Computed values

1. V8Co (space group I4/mmm): DFT-r2SCAN net magnetization 0.05 μB/atom
2. tetragonal Sr3Mn2O7 (space group I4/mmm, #139): DFT-r2SCAN net magnetization 0.00 μB/atom
3. orthorhombic Sc2Ni3Ge5 (space group Cmc2_1, #36): DFT-r2SCAN net magnetization 0.00 μB/atom
4. tetragonal LaAuSb2 (space group P4/nmm, #129): r2SCAN+rVV10 net magnetization 0.00 μB/atom